Simulation summary

compound & space group & case & method & remark & result \\
\hline
Sr$_7$Pt$_7$GaAlF$_{48}$ & P1, No. 1 & - & r2SCAN0 & - & calculated E$_g$ (direct) 5.19 eV; density ρ 5.20 g/cm3; ΔE vs. competing phases 51 meV per atom \\
CsCdAl$_3$Sn$_2$Ge$_6$Te$_4$ & R$\bar{3}$m, No. 166 & - & r2SCAN+rVV10 & - & magnetic moment per atom 0.00 μB/atom \\
intermetallic Cs$_3$Ag$_{14}$Cd$_{10}$ & P$\bar{3}$, No. 147 & - & r2SCAN+rVV10 & - & formation energy from the elements -0.03 eV per atom \\
cadmium beryllium telluride (CdBeTe$_2$) & Pna2$_1$, No. 33 & - & r2SCAN & - & shear modulus μ 24 GPa; modulus of elasticity in tension 62 GPa \\
Zr5AgIn2 & I4/mcm & (301) surface & r2SCAN & - & surface formation energy 1.64 J/m2 \\
intermetallic CoPt$_2$Al$_6$ & Immm, No. 71 & - & r2SCAN & - & shear modulus μ 46 GPa; modulus of elasticity in tension 124 GPa \\
titanium aluminum germanide (TiAl$_2$Ge) & I$\bar{4}$m2, No. 119 & - & r2SCAN & - & bulk elastic modulus 115 GPa \\
Zr$_9$C$_6$As$_4$ & P$\bar{3}$m1, No. 164 & - & r2SCAN & - & calculated electronic band gap 0.00 eV \\
Ba$_2$Ca$_3$C$_3$P$_2$ & Pnma, No. 62 & - & r2SCAN & - & magnetic moment per atom 0.00 μB/atom \\
nickel palladium telluride (NiPd$_2$Te$_2$) & P321, No. 150 & (10$\bar{1}$1) surface plane, without spin polarization & r2SCAN & - & surface formation energy 0.54 J/m2 \\
Ba2IrNbO6 & Fm-3m & - & the study of doping limits (r2SCAN, against HSE06's band edges) & - & n-type dopability limit below the conduction-band minimum (CBM) 1.61 eV \\
titanium vanadium carbide (TiV$_2$C$_2$) & Immm, No. 71 & - & r2SCAN & - & shear modulus μ 149 GPa; modulus of elasticity in tension 363 GPa \\
niobium silicide (NbSi) & Cmcm, No. 63 & (010) surface plane & r2SCAN & - & work function φ 4.56 eV \\
PdAu$_{19}$Tl$_9$PbSb$_4$P$_{16}$ & Pm, No. 6 & - & r2SCAN & - & formation energy from the elements -0.16 eV per atom \\
calcium dysprosium niobium oxide (Ca$_2$DyNbO$_6$) & Pc, No. 7 & - & r2SCAN & 4f levels left out & calculated electronic band gap 4.28 eV \\
zirconium nickel nitride (Zr$_4$Ni$_2$N) & Fd$\bar{3}$m, No. 227 & - & r2SCAN & - & calculated electronic band gap 0.00 eV \\